Computed values

Compound  Space group  System  Functional  Remark  Result
CdPb$_{3}$Se$_{2}$STe  Cm  -  DFT-LDA  doubtful  hole effective mass (harmonic mean over directions) 0.641 m_e
ordered HfAuIn$_{0.25}$Ga$_{0.75}$  P$\bar{4}$3m  -  r²SCAN  -  hole effective mass (harmonic mean over directions) 0.493 m_e; frequency of the highest optical mode at Γ in the computed cell 192.4 cm⁻¹; formation energy referenced to the F$\bar{4}$3m phases of HfAuIn and HfAuGa 10.14 meV per atom
CsKMgSe2  I-4m2  -  GGA-PBEsol  -  hole effective mass (harmonic mean over directions) 1.659 m_e; G$_{VRH}$ 4.96 GPa; aggregate Young's modulus Y (VRH) 13.45 GPa; c$_{11}$ 28.87 GPa; c$_{12}$ 17.75 GPa
KAlS$_{2}$  I$\bar{4}$2d  -  GGA-PBEsol  doubtful  hole effective mass (harmonic mean over directions) 1.014 m_e
Sr$_{2}$MgPbS$_{4}$  P2/m  -  GLLB-SC  -  hole effective mass (harmonic mean over directions) 0.654 m_e
Sn$_{2}$HfS$_{2}$Se$_{4}$  P3m1  -  rVV10  doubtful: two programs disagree under rVV10  hole effective mass (harmonic mean over directions) 0.784 m_e
ordered In$_{0.75}$Al$_{0.25}$As$_{0.75}$Sb$_{0.25}$  Pmm2  -  r²SCAN  doubtful: the gap is so narrow that the bands may be inverted  hole effective mass (harmonic mean over directions) 0.334 m_e
Y$_{3}$Si$_{2}$N$_{3}$O$_{4}$  I$\bar{4}$m2  -  r2SCAN+D3(BJ)-ATM  -  hole effective mass (harmonic mean over directions) 1.000 m_e
ZrGe$_{2}$O$_{6}$  P$\bar{3}$1m  -  DFT-LDA  doubtful  hole effective mass (harmonic mean over directions) 1.842 m_e
Na$_{2}$YBiTe$_{4}$  P2/m  -  r²SCAN  -  hole effective mass (harmonic mean over directions) 0.389 m_e; frequency of the highest optical mode at Γ in the computed cell 173.0 cm⁻¹
Ba3La4O9  R3  -  BEEF-vdW  doubtful  hole effective mass (harmonic mean over directions) 2.325 m_e
LiH3SO  C2/m  -  rVV10  doubtful  hole effective mass (harmonic mean over directions) 1.718 m_e
ordered Ga$_{0.5}$Al$_{0.5}$Sb  Pmm2  -  r2SCAN+D3(BJ)-ATM  -  hole effective mass (harmonic mean over directions) 0.139 m_e
zinc silicon nitride  R$\bar{3}$m  +0.8% uniaxial deformation along [0001]  mBJ  -  hole effective mass (harmonic mean over directions) 0.736 m_e
SrCO3  R3m  -  mBJ  doubtful  hole effective mass (harmonic mean over directions) 2.574 m_e
CsHgBiF$_{6}$  P3  -  vdW-DF3-opt1  -  hole effective mass (harmonic mean over directions) 2.234 m_e
ordered Rb$_{0.6}$Na$_{0.2}$Li$_{0.2}$I  Imm2  -  HISS  doubtful  hole effective mass (harmonic mean over directions) 1.668 m_e
LiGaSSe  I2$_{1}$2$_{1}$2$_{1}$  -  GGA-PBEsol  -  hole effective mass (harmonic mean over directions) 0.511 m_e; G$_{VRH}$ 19.53 GPa; aggregate Young's modulus Y (VRH) 50.80 GPa; frequency of the highest optical mode at Γ in the computed cell 371.9 cm⁻¹; ν$_{H}$ 0.300; polycrystalline longitudinal sound velocity 4.322 km/s
LuGaAl$_{2}$S$_{6}$  R3m  -  r2SCAN+D3(BJ)-ATM  -  hole effective mass (harmonic mean over directions) 0.703 m_e
CsNaSe  P$\bar{6}$m2  -  GGA-PBEsol  -  hole effective mass (harmonic mean over directions) 0.646 m_e; G$_{VRH}$ 9.11 GPa; aggregate Young's modulus Y (VRH) 23.38 GPa; c$_{11}$ 39.16 GPa; c$_{12}$ 20.04 GPa
ordered Rb$_{0.2}$Cs$_{0.6}$K$_{0.2}$F  Cm  -  HSE  doubtful  hole effective mass (harmonic mean over directions) 4.654 m_e
Pb4GeS3Se2  I4mm  -  r²SCAN  -  hole effective mass (harmonic mean over directions) 0.314 m_e
Ca3Zn3S5Se  P3m1  -  DFT-LDA  -  hole effective mass (harmonic mean over directions) 0.408 m_e
HfPtSi  F$\bar{4}$3m  -  SCAN  -  hole effective mass (harmonic mean over directions) 0.437 m_e
Ga$_{5}$AlP$_{3}$As$_{3}$  P3m1  -  r2SCAN+D3(BJ)  -  hole effective mass (harmonic mean over directions) 0.221 m_e
Sr$_{2}$Sn  Fm$\bar{3}$m  -  AK13  doubtful  hole effective mass (harmonic mean over directions) 0.996 m_e
MgHg$_{2}$Zn$_{3}$Te$_{6}$  P3m1  -  GGA-PBEsol  -  hole effective mass (harmonic mean over directions) 0.119 m_e; G$_{VRH}$ 16.60 GPa; aggregate Young's modulus Y (VRH) 44.21 GPa; c$_{11}$ 66.30 GPa; c$_{12}$ 33.96 GPa
ordered CuAl$_{0.5}$In$_{0.5}$W$_{2}$O$_{8}$  C2  -  GGA-PBEsol  -  hole effective mass (harmonic mean over directions) 2.084 m_e; G$_{VRH}$ 57.16 GPa; aggregate Young's modulus Y (VRH) 152.2 GPa; frequency of the highest optical mode at Γ in the computed cell 861.3 cm⁻¹; formation energy referenced to the C2/c phases of CuInW$_{2}$O$_{8}$ and CuAlW$_{2}$O$_{8}$ 14.51 meV per atom; ν$_{H}$ 0.331
LaLu$_{3}$S$_{4}$F$_{4}$  Imm2  -  r2SCAN-L  -  hole effective mass (harmonic mean over directions) 0.584 m_e; formation energy referenced to the P63/mmc phases of LaSF and LuSF 19.72 meV per atom
MgGaInSe$_{2}$Te$_{2}$  C2  -  LMBJ  doubtful  hole effective mass (harmonic mean over directions) 0.381 m_e
ordered LiGa$_{0.5}$Al$_{0.5}$O$_{2}$  I$\bar{4}$  -  DFT-LDA  doubtful  hole effective mass (harmonic mean over directions) 3.325 m_e
Al$_{3}$P$_{2}$N  I$\bar{4}$m2  -  WC  doubtful  hole effective mass (harmonic mean over directions) 0.370 m_e